Calculated properties

Q: What does ωB97X-D3(BJ) give for gaseous ScCl3(PH3) (name: trichloro(phosphine)scandium)?
A: The Hirshfeld charge on Sc is 0.46 e, the Hirshfeld net atomic charge on each chlorine is -0.26 e and the phosphine Hirshfeld charge is 0.32 e.

Task: estimate the r²SCAN result for HfMo$_2$ (space group #227) (remark: not checked against measurements).
Answer: Sharvin conductance per unit area through the (001) plane 0.614 ×10¹⁵ S/m², Sharvin conductance per unit area through the (110) plane 0.622 ×10¹⁵ S/m², Sharvin conductance per unit area through the (111) plane 0.607 ×10¹⁵ S/m² and ballistic conductance per area, mean over all planes 0.620 ×10¹⁵ S/m²

Task: estimate the r2SCAN+rVV10 result for the reaction Mg(C5H5)2(g) → MgC5H5* + C5H5* (dissociative adsorption; MgC5H5 goes to the P atom and C5H5 to the Ga atom) at two bonded surface atoms (bare Ga and bare P) on clean (110) surface of GaP (1.25 nm² slab cell) (remark: the saddle covers only part of the step).
Answer: ZPE shift of the forward reaction barrier, from the adsorbed state -0.03 eV and ZPE correction to the transition state energy, referenced to the separated reactants -0.03 eV

Task: estimate the RPBE//r2SCAN+rVV10 result for the reaction Ga(acnac)* + Hacnac(g) → Ga(acnac)2* + H* (on O) (acnac = 4-iminopent-2-en-2-olate) at a top Ga atom (originally bonded to 3 O) on adsorbate-free β-Ga$_2$O$_3$(010) (lateral cell area of 1.37 nm²) (remark: not checked against measurements; the surface is metastable, as it has a lower form).
Answer: ligand uptake energy (negative = exothermic) -1.47 eV

Task: estimate the r²SCAN result for a free-standing [100] nanowire (d = 0.63 nm) of NZr (space group #225) (modeled as a periodic Zr$_6$N$_6$ cell of 12 atoms).
Answer: N$_{broken}$/N$_{bulk}$ for bonds no longer than 2.75 Å in the ideal cut 28 % and fraction of undercoordinated atoms in the ideal bulk-cut structure 100 %

Q: What does optB88-vdW//rev-vdW-DF2 give for Al(Me-amd)I* → AlI* + Me-amd* on the Al/Rh-terminated RhAl(110) surface (Me-amd: N,N'-dimethylacetamidinate) (remark: the same calculation in rev-vdW-DF2 missed its lab check; a pose with a barely broken bond is lower; DFT didn't follow the whole path)?
A: The intrinsic activation energy of the surface step, from the adsorbed reactant is 0.60 eV.

Q: What does r2SCAN + Landauer transport give for interstitial oxygen at the Σ3 (111)[1$\bar{1}$0] symmetric tilt grain boundary in NiAl with the CsCl structure (1.76 at/nm² of solute) (remark: this method missed its lab check on pure metals' clean boundaries; may not be converged)?
A: The excess specific resistance relative to the clean boundary is 0.102 fΩ m², the areal resistance is 0.802 fΩ m², the mean electron reflection probability is 46.4 % and the areal Landauer conductance is 0.5790 ×10¹⁵ S/m².

Task: estimate the r2SCAN+rVV10 result for a 4-atom Sb cluster on a free monolayer of MoS2, with one top S in 16 missing (lowest flat-lying form) (remark: the flat form isn't level).
Answer: minimum Sb–Sb distance within the cluster 2.77 Å, shortest bond length to surface S 3.22 Å, total Bader charge of the cluster 0.31 e, net spin magnetization of the cluster by Hirshfeld partitioning 0.0 μ_B and binding energy of the cluster to the surface, relative to the free cluster in the same frozen geometry (positive if bound) 0.83 eV

Q: What does RPBE ΔSCF on r2SCAN+rVV10 geometries give for a surface Mo atom (bonded to O and 10 Mo, and to O and C of the adsorbate; 1.1 Å below the adsorbate-free surface's top heavy atom; one of 2 alike) beside intact adsorbed tricarbonyl(2,3-dimethylbutadiene)ruthenium on Mo(110), with half a layer of O in threefold hollows (2×1) (coverage 0.89 per nm²) (remark: its lab check passed, but had no case like this; at best metastable, as a reacted form is lower)?
A: The Mo 3d5/2 BE (vs. E$_F$, one-point calibration to experiment) is 228.10 eV and the Mo 3d5/2 chemical shift referenced to the substrate's own Mo 3d5/2 line is 0.20 eV.

Q: What does transition-state theory on r2SCAN+rVV10 give for the reaction O-InMe2* + NH3 → O-InMe(NH2)* + CH4 (co-reactant's ligand exchange; following O-H* + InMe3 → O-InMe2* + CH4; the grafted In is bonded to one O and one OH of the surface) on α-cristobalite SiO2(101) with 4.9 single silanols per nm² (1.63 nm² cell) (remark: this method missed its lab check on barriers)?
A: The log10 of the reaction rate per free site in s⁻¹ from the gas at 1 Torr and 200 °C is 0.3, the log10 of the reaction rate per free site in s⁻¹ from the gas at 1 Torr and 300 °C is 0.6, the log10 of the reaction rate per free site in s⁻¹ from the gas at 1 Torr and 400 °C is 0.9, the log₁₀ of the first-order rate constant for reaction from the adsorbed state, in s⁻¹, at 100 °C is -0.8, the log₁₀ of the first-order rate constant for reaction from the adsorbed state, in s⁻¹, at 200 °C is 1.8 and the log₁₀ of the first-order rate constant for reaction from the adsorbed state, in s⁻¹, at 300 °C is 3.5.

Task: estimate the PBE0-D3(BJ)//ωB97X-D3(BJ) result for the electron-induced loss of a singly charged chlorine cation from gas-phase TeO$_2$Cl leaving neutral TeO$_2$ and 2 free electrons (remark: not checked against measurements).
Answer: thermochemical threshold at 0 K 14.38 eV

Q: What does transition-state theory on r2SCAN+rVV10 give for tetrakis(ethylmethylamido)hafnium adsorbed on (0001) surface of β-Si$_3$N$_4$ with 6.0 OH and 6.0 NH groups per square nanometre (in-plane cell area 1.50 nm², pressure of the gas 10 Pa) (remark: not checked against measurements; the slab has a lower form)?
A: The common logarithm of the fraction of sites occupied by the intact molecule at equilibrium at 250 °C, disregarding reactions is -6.3.

Q: What does r²SCAN give for the F-for-O substitution in amorphous Ga-Zn oxide with 1 Ga to every 1 Zn (charge -1, as a fluoride ion, with two electrons trapped near it, with F bonded to Ga at 1.88 Å, Ga at 2.01 Å) (remark: a learned potential made the glass; the ion has left its site, so it's more like an interstitial near a neutral vacancy)?
A: The harmonic wavenumber of the highest localised defect vibration (host immobilised) is 481 1/cm and the AIM charge q(F) of that atom is -0.80 e.

Q: What does transition-state theory on RPBE//r2SCAN+rVV10 give for the reaction SiH3* + H* → SiH2* + H2(g) (elimination from an adsorbed fragment; the group's H leaves with the other site's H) at two bonded surface atoms (Ge-SiH3 and Ge-H) on otherwise H-passivated Si(110) surface (1.25 nm² slab cell) (remark: not checked against measurements; may be too high, as the path was followed without spin)?
A: The base-10 logarithm of the barrier-crossing rate constant in s⁻¹ at 400 °C is -2.4, the base-10 logarithm of the barrier-crossing rate constant in s⁻¹ at 600 °C is 1.1, the base-10 logarithm of the barrier-crossing rate constant in s⁻¹ at 800 °C is 3.3 and the base-10 logarithm of the barrier-crossing rate constant in s⁻¹ at 1000 °C is 4.8.

Q: What does r2SCAN+rVV10 give for benzene adsorbed on hydroxylated monoclinic ZrO2(-111), with 4.5 bridging OH per nm² (undissociated, 0.75 molecules/nm²)?
A: The net charge of the adsorbed species by Bader partitioning is 0.02 e and the change in vacuum level on adsorption is -0.14 eV.

Task: estimate the LAK ΔSCF on r2SCAN geometries result for an O atom (bonded to 1 Ti at 1.77 Å and 1 Hf at 1.93 Å with an angle of 145°; 2.9 Å from the defect's centre; 1.8 Å into the monoclinic HfO2(010) from the electrode's outer plane) at Al on Hf's site (3.3 Å into the monoclinic HfO2(010) from the electrode's outer plane) in a stack of TiN(001)/m-HfO$_2$(010)/TiN(001) (+3.7 O/nm²) (remark: atoms' shifts narrowly missed their lab check; one small model of the interface).
Answer: O 1s binding energy shift with respect to the same atom without the defect -0.71 eV